| crystal | space group | case | method | remark | ΔE relative to the P1 ordered structure (58% unlike pairs) [meV atom⁻¹] |
|---|---|---|---|---|---|
| Mg5Zn3Se6Te2 | P1 | P1 order with 54% unlike pairs | revPBE | doubtful: it includes the strain energy of another functional's geometry | 12.88 |